DFT results

At the an optimally tuned hybrid (PBE-based, with a spin-orbit correction) level, spinel HgAl₂Se₄ shows a theoretical lowest direct band gap minus fundamental band gap from the optimally tuned hybrid of 0.00 eV.
According to an optimally tuned hybrid (PBE-based, with a spin-orbit correction), K₃Au₃As₂ (R3̄m) has a theoretical lowest direct band gap minus fundamental band gap from the optimally tuned hybrid of 0.00 eV.
According to an optimally tuned hybrid (PBE-based, with a spin-orbit correction), RbKTeSe2 (Cm) has a theoretical lowest direct band gap minus fundamental band gap from the optimally tuned hybrid of 0.02 eV.
At the an optimally tuned hybrid (PBE-based, with a spin-orbit correction) level, LiCdPS₄ (I4̄) shows a theoretical lowest direct band gap minus fundamental band gap from the optimally tuned hybrid of 0.38 eV.
According to an optimally tuned hybrid (PBE-based, with a spin-orbit correction), SrHfS₃ (Pnma) has a theoretical lowest direct band gap minus fundamental band gap from the optimally tuned hybrid of 0.00 eV.
According to an optimally tuned hybrid (PBE-based, with a spin-orbit correction), Zn₃TeO₆ (R3) has a theoretical lowest direct band gap minus fundamental band gap from the optimally tuned hybrid of 0.03 eV.
At the an optimally tuned hybrid (PBE-based, with a spin-orbit correction) level, InS (Pnma) shows a theoretical lowest direct band gap minus fundamental band gap from the optimally tuned hybrid of 0.05 eV.
According to an optimally tuned hybrid (PBE-based, with a spin-orbit correction), Tl₂ReNCl₄ (P4mm) has a theoretical lowest direct band gap minus fundamental band gap from the optimally tuned hybrid of 0.00 eV.
According to an optimally tuned hybrid (PBE-based, with a spin-orbit correction), Cs2TlSbI6 (I4/m) has a theoretical lowest direct band gap minus fundamental band gap from the optimally tuned hybrid of 0.00 eV.
According to an optimally tuned hybrid (PBE-based, with a spin-orbit correction), rhombohedral BiI₃ has a theoretical lowest direct band gap minus fundamental band gap from the optimally tuned hybrid of 0.10 eV.
According to an optimally tuned hybrid (PBE-based, with a spin-orbit correction), PbICl (Pnma) has a theoretical lowest direct band gap minus fundamental band gap from the optimally tuned hybrid of 0.03 eV.
At the an optimally tuned hybrid (PBE-based, with a spin-orbit correction) level, Li₅OBr₃ (Immm) shows a theoretical lowest direct band gap minus fundamental band gap from the optimally tuned hybrid of 0.00 eV.
At the an optimally tuned hybrid (PBE-based, with a spin-orbit correction) level, Ba₂ZnO₂I₂ (C2/m) shows a theoretical lowest direct band gap minus fundamental band gap from the optimally tuned hybrid of 0.00 eV.
At the an optimally tuned hybrid (PBE-based, with a spin-orbit correction) level, NaAgS (P4/nmm) shows a theoretical lowest direct band gap minus fundamental band gap from the optimally tuned hybrid of 0.00 eV.
According to an optimally tuned hybrid (PBE-based, with a spin-orbit correction), LuGaGeO₅ (Pbam) has a theoretical lowest direct band gap minus fundamental band gap from the optimally tuned hybrid of 0.09 eV.
At the an optimally tuned hybrid (PBE-based, with a spin-orbit correction) level, defect chalcopyrite HgGa₂Se₄ shows a theoretical lowest direct band gap minus fundamental band gap from the optimally tuned hybrid of 0.00 eV.
At the an optimally tuned hybrid (PBE-based, with a spin-orbit correction) level, NaNbO2(OH)2 (Pc) shows a theoretical lowest direct band gap minus fundamental band gap from the optimally tuned hybrid of 0.00 eV.
At the an optimally tuned hybrid (PBE-based, with a spin-orbit correction) level, petedunnite (CaZnSi₂O₆) shows a theoretical lowest direct band gap minus fundamental band gap from the optimally tuned hybrid of 0.20 eV.
According to an optimally tuned hybrid (PBE-based, with a spin-orbit correction), Na4HgSb2 (R-3m) has a theoretical lowest direct band gap minus fundamental band gap from the optimally tuned hybrid of 0.29 eV.
At the an optimally tuned hybrid (PBE-based, with a spin-orbit correction) level, Na3Cu3P2 (P-3m1) shows a theoretical lowest direct band gap minus fundamental band gap from the optimally tuned hybrid of 0.11 eV.
According to an optimally tuned hybrid (PBE-based, with a spin-orbit correction), SrIn₂O₄ (Pnma) has a theoretical lowest direct band gap minus fundamental band gap from the optimally tuned hybrid of 0.06 eV.
At the an optimally tuned hybrid (PBE-based, with a spin-orbit correction) level, Be₂BrF₃ (P2₁) shows a theoretical lowest direct band gap minus fundamental band gap from the optimally tuned hybrid of 0.08 eV.
According to an optimally tuned hybrid (PBE-based, with a spin-orbit correction), RhO(OH) (Pmn2₁) has a theoretical lowest direct band gap minus fundamental band gap from the optimally tuned hybrid of 0.37 eV.
According to an optimally tuned hybrid (PBE-based, with a spin-orbit correction), Rb₃Au₃P₂ (R3̄m) has a theoretical lowest direct band gap minus fundamental band gap from the optimally tuned hybrid of 0.11 eV.
At the an optimally tuned hybrid (PBE-based, with a spin-orbit correction) level, TlCuPdSe₅ (P2₁/m) shows a theoretical lowest direct band gap minus fundamental band gap from the optimally tuned hybrid of 0.14 eV.
According to an optimally tuned hybrid (PBE-based, with a spin-orbit correction), Li₂PbGeS₄ (I4̄2m) has a theoretical lowest direct band gap minus fundamental band gap from the optimally tuned hybrid of 0.04 eV.
At the an optimally tuned hybrid (PBE-based, with a spin-orbit correction) level, Na₃TcO₂N₂ (Fmm2) shows a theoretical lowest direct band gap minus fundamental band gap from the optimally tuned hybrid of 0.00 eV.
According to an optimally tuned hybrid (PBE-based, with a spin-orbit correction), Ba2ZnO2Br2 (C2/m) has a theoretical lowest direct band gap minus fundamental band gap from the optimally tuned hybrid of 0.00 eV.
According to an optimally tuned hybrid (PBE-based, with a spin-orbit correction), CsK₂BiF₆ (Pmmm) has a theoretical lowest direct band gap minus fundamental band gap from the optimally tuned hybrid of 0.52 eV.
According to an optimally tuned hybrid (PBE-based, with a spin-orbit correction), SrZnSi₂O₆ (C2/c) has a theoretical lowest direct band gap minus fundamental band gap from the optimally tuned hybrid of 0.09 eV.
According to an optimally tuned hybrid (PBE-based, with a spin-orbit correction), SnSbTe₂Cl (R3m) has a theoretical lowest direct band gap minus fundamental band gap from the optimally tuned hybrid of 0.00 eV.
According to an optimally tuned hybrid (PBE-based, with a spin-orbit correction), NaCdO(OH) (Cmcm) has a theoretical lowest direct band gap minus fundamental band gap from the optimally tuned hybrid of 1.27 eV.